When CaZn(CO₃)₂ (P-4, No. 81) is calculated with HSE06, the computed least direct gap is 5.90 eV, the density is 2.60 g/cm³ and the energy above competing phases is 132 meV/atom. In experiments on CaZn(CO3)2 (minrecordite, dolomite type, R-3), the density is 3.45 g/cm³ (specific gravity).
When CaBe3O4 (P-62c) is calculated with HSE06, the computed least direct gap is 5.47 eV.
When AcPdSb (F-43m, No. 216) is calculated with HSE06, the computed least direct gap is 1.29 eV.
When LuAl(BO₃)₂ (C2, No. 5) is calculated with r²SCAN, the computed least direct gap is 5.59 eV.
We ran r²SCAN on BaAgP (P6₃/mmc, No. 194) and found that its computed least direct gap is 0.79 eV.
We ran HSE06 on KCaSb (P4/nmm, No. 129) and found that its computed least direct gap is 2.34 eV.
We ran r²SCAN+U on strontium scandate (SrSc₂O₄) (Cmcm, No. 63) and found that its computed least direct gap is 3.41 eV.
We ran r²SCAN+rVV10 on LiCuNi2O6 (R3) and found that its computed least direct gap is 0.78 eV.